{"formula": "ordered Sn0.75Si0.25O2", "sg": "Cmmm", "case": "+3% uniaxial deformation along [001], cell otherwise fixed", "xc": "PBE", "remark": "doubtful", "average high-frequency dielectric constant": 4.913, "orientationally averaged refractive index in the long-wavelength limit": 2.216}